Crystal & Symmetry & System & Theory & Remark & Result \\
\hline
HfZrLiZn & P4mm, No. 99 & - & r2SCAN & - & DOS near E$_{F}$ (about ±0.2 eV) 0.969 states/eV per atom; Fermi-surface average of v$_{F}$ 2.463 10⁵ m/s; directionally averaged bare plasma frequency 3.625 eV; in-plane Drude plasma frequency 3.495 eV; intraband plasma energy for polarisation parallel to the c axis 3.873 eV; product of resistivity and electron mean free path, averaged over directions 12.11 10⁻¹⁶ Ω m² \\
ZnAlPS & R3m, No. 160 & - & PBEsol & without LO-TO splitting & highest-frequency Γ mode without LO–TO splitting 454 cm⁻¹ \\
Ba$_{3}$RhO$_{6}$ & C2/m, No. 12 & - & MACE-MPA-0 (machine-learned potential) & not the ground state & frequency of the lowest Γ-point optical mode (negative values denote imaginary frequencies) 75.18 cm⁻¹ \\
MgAl2Se4 & I-42m & - & LDA & - & average volume per atom 24.2 Å³ per atom \\
SrPdO$_{3}$ & C2/m, No. 12 & - & LMBJ & - & electron effective mass 1.79 m0 \\
KRbLaYTe$_{4}$ & P2/m, No. 10 & +1.6% biaxial strain in the (001) plane & PET-OMat-S (machine-learned potential) & - & frequency of the lowest Γ-point optical mode (negative values denote imaginary frequencies) 44.66 cm⁻¹ \\
Sc$_{3}$AgAl$_{3}$Ge$_{2}$ & P$\bar{6}$2m, No. 189 & - & HSE06 & - & calculated E$_{gap}$ 0.00 eV \\
FrAgF5 & C2/m & +2% biaxial strain in the (010) plane, other dimensions held & PBEsol & - & DOS near E$_{F}$ (about ±0.2 eV) 0.074 states/eV per atom; ΔE vs. the undeformed cell 1.597 meV atom⁻¹; average in-plane stress (tensile positive) 0.642 GPa \\
Sc$_{2}$GaAlN$_{4}$ & P4/mmm, No. 123 & at 2.5 GPa & M08-HX & - & calculated minimum direct energy gap 4.767 eV \\
Pd$_{6}$In$_{3}$Mg$_{2}$Ga & Cmmm, No. 65 & - & rev-vdW-DF2 & - & DOS near E$_{F}$ (about ±0.4 eV) 0.387 states/eV per atom \\
TaNbCS$_{2}$ & C2/m, No. 12 & - & r²SCAN+D3(BJ) & - & average volume per atom 15.8 Å³ per atom \\
ordered Rb$_{0.5}$K$_{0.5}$S$_{3}$ & C2/m, No. 12 & - & PBEsol & - & formation energy from the elements -0.40 eV/atom \\